Simulation summary

RbPb3O3F3 (space group R3, no. 146)
functional: r2SCAN+rVV10
low-frequency dielectric constant: 18.4

Bi(BF4)F2 (space group P21)
functional: r2SCAN+rVV10
low-frequency dielectric constant: 11.7

TlGaTe2 (space group I4/mcm, no. 140)
functional: r2SCAN+rVV10
low-frequency dielectric constant: 31.5

CsLiHf2S5 (space group Cm, no. 8)
functional: r2SCAN+rVV10
low-frequency dielectric constant: 14.4

TlLuSe2 (space group R-3m, no. 166)
functional: r²SCAN
low-frequency dielectric constant: 22.8

NaVO3 (space group R3m, no. 160)
functional: r²SCAN
low-frequency dielectric constant: 17.5
measured: NaVO3 (C2/c): static permittivity 17 (single crystal, along c)

RbOH·H2O (space group Cm, no. 8)
functional: r²SCAN
low-frequency dielectric constant: 7.3

Bi2CdTe4 (space group R-3m, no. 166)
functional: r2SCAN+rVV10
low-frequency dielectric constant: 57.8